First-principles data

We ran ωB97X-D3(BJ) on gaseous Hf(OiPr)4⁺ (doublet, cation of: tetraisopropoxohafnium) and found that its shortest Hf–O bond length (central atom to ligand) is 1.889 Å, its largest Hf–O separation between centre and ligand is 2.193 Å, its O-Hf-O bond angle (min.) is 103 degrees and its maximum O-Hf-O angle is 114 degrees.